At the MACE-MPA-0 (machine-learned potential) level, a Pd₇Cu₅(100) slab (C2/m) (3.6-Å-thick slab) shows a surface formation energy of 1.53 J/m2.
At the r2SCAN level, a neutral aluminum-site vacancy (site 2 of 7) in ordered Ga₀.₁₂₅Al₀.₈₇₅Sb (P1) (48-atom supercell) shows a calculated maximum bandgap in the neighbourhood of the Fermi energy of 1.107 eV and a calculated HOMO-LUMO gap of 0.000 eV.
At the HSE06 level, a Ba₂Cu₃Se₂O₂(100) slab (I4/mmm) (6.0-Å-thick slab) (remark: doubtful) shows a density of states within about 0.2 eV of the Fermi energy of 0.146 states/eV per atom.
At the M06-2X level, K2NiF4-type dicalcium silicate (I4/mmm) shows a calculated maximum bandgap in the neighbourhood of the Fermi energy of 9.103 eV and a calculated HOMO-LUMO gap of 9.103 eV.
According to HSE06, a ZrTiNi₂Ge₂(112̄0) slab (R3m) (6.0-Å-thick slab) (remark: doubtful) has a work function of 4.01 eV.
According to PBEsol, a VAu(100) slab (P2₁/m) (10.9-Å-thick slab) has a work function of 4.39 eV.
According to r2SCAN, palladium incorporated on the copper sublattice in ZrCo₄Cu (F4̄3m) (site fraction 1/4) has a density of states within about 0.4 eV of the Fermi energy of 0.931 states/eV per atom, a spin polarisation of the electronic states near the Fermi level of -57.93 %, a net magnetic moment of the simulation cell (spin only) of 23.19 Bohr magnetons and a maximum site-projected spin moment of 1.732 Bohr magnetons.
According to BEEF-vdW, a slab model of the (311) surface of nickel disilicide (roughly 15 Å in thickness, outermost Si sites occupied by Sn) has a calculated band gap of 0.00 eV.